Within r2SCAN+rVV10, the etch step *TaBr + *Br → TaBr2(g) (the Ta is an adatom, and takes Br from the terrace) on (110) surface of tantalum carrying 0.8 Br per nm² on the terrace (periodic surface cell, 1.23 nm² in area) (remark: the open-shell product is less sure) is found to have a zero-point correction to the reaction energy to the separated products of -0.04 eV.
The etch step (*Si)2(*SiH)Si(NH2) + HBr(g) → (*Si)2(*SiH)SiBr + NH3(g) (HBr replacing NH2) on Si(100)-(2×1), with one NH2 and one H on each dimer, and every NH2 on the same side of the row (1.18 nm² cell) was studied in r2SCAN+rVV10, where its ZPE(separated products) − ZPE(separated reactants) equals 0.09 eV.
Within r2SCAN+rVV10, the etch step (*C)2(*CH)CH + H2O2(g) → (*C)2CH(OH) + *CH(OH) (H2O2 breaking the C-C dimer bond) on diamond(100)-(2×1), with one H on each dimer atom (1.01 nm² cell) is found to have a change in zero-point energy from the separated reactants to the product of 0.22 eV.
Within r2SCAN+rVV10, the reaction Si2H6 → SiH3* + SiH3* (dissociative adsorption) on clean (111) surface of Pt (slab model with a 1.07 nm² lateral cell) (remark: its electronic state is in doubt; other bonds change too) is found to have a zero-point correction to ΔE_rxn, from the separated reactants to the product of -0.14 eV.
Within r2SCAN+rVV10, the reaction Si-N + CH3OH → Si-OCH3 + H-N of one molecule with one Si-N bond in Si2N2O in the amorphous state (one 1.73 Å bond picked for low TS energy and forming Si–N–Si angles of 93° and 156°, with 1 O and 3 N on the attacked Si and 3 Si on the leaving N) (remark: a learned potential made the glass; the attacked bond doesn't fully break) is found to have a ΔZPE of reaction (vs. free molecule + bare glass) of 0.12 eV.
Within r2SCAN+rVV10, the reaction Hf-O + HCl → Hf-Cl + H-O of one molecule with one Hf-O bond in HfAl2O5 in the amorphous state (at one representative 2.11 Å Hf–O bond, attacked Hf coordinated by 7 O, leaving O by 2 Al and 1 Hf at 100° and 101° to that bond) (remark: a learned potential made the glass; other bonds change too; the molecule falls apart with no barrier; the attacked bond doesn't fully break) is found to have a ΔZPE of reaction (vs. free molecule + bare glass) of 0.17 eV.
The reaction Te-O + HF → Te-F + H-O of one molecule with one Te-O bond in amorphous TeO2 (at one 2.22 Å bond picked for a low transition state, with the attacked Te bonded to 4 O, and the leaving O to 2 Te at an angle of 132° to the bond) was studied in r2SCAN+rVV10 (remark: a learned potential made the glass; other bonds change too; the molecule splits at another bond first), where its ΔZPE of reaction (vs. free molecule + bare glass) equals 0.06 eV.
The etch step *WF5 + *F → WF6(g) (the W is an adatom, and takes F from the terrace) on W(110) with 0.9 F per nm² on its terrace (1.13 nm² cell) was studied in r2SCAN+rVV10 (remark: the initial surface has a lower form), where its zero-point correction to the reaction energy to the separated products equals 0.02 eV.
Within r2SCAN+rVV10, the etch step *TiCl2 + *O + HF(g) + H2O(g) → *TiCl2-F + *O-H + H2O(g), where F is shared with Ti (HF splitting its H-F bond over TiCl2 and O, with H2O as the proton's relay) on chlorinated rutile TiO2(110) surface with 2.6 terminal and 2.6 bridging Cl atoms per nm² (before the step, one Ti at the site has bonded neighbors O at 1.83, 1.84, 1.96, 2.01 Å and Cl at 2.47, 2.50 Å, simulation cell area 1.15 nm²) (remark: includes the strain of a crowded layer; other bonds change too; sensitive to the slab's thickness; the product isn't quite the equation's) is found to have a ΔE_ZPE for the reaction, from isolated reactants to isolated products of 0.14 eV.
Within r2SCAN+rVV10, the reaction Ga-O + HBr → Ga-Br + H-O of one molecule with one Ga-O bond in Ga2O3 in the amorphous state (attack on Ga bonded to 6 O, cleaving one typical 2.01 Å bond to O that links 3 Ga, at 112° and 136° to that bond) (remark: a learned potential made the glass; other bonds change too; the molecule falls apart with no barrier; includes a lasting rearrangement of the glass) is found to have a ΔZPE of reaction (vs. free molecule + bare glass) of 0.18 eV.